Simulation summary

We ran SevenNet-l3i5 (machine-learned potential) on Cu4InGa3O8 (P-3m1) ((0001) plane strained biaxially by -3%) and found that its energy relative to the unstrained cell is 15.99 meV/atom and its mean in-plane stress, positive in tension is -7.412 GPa.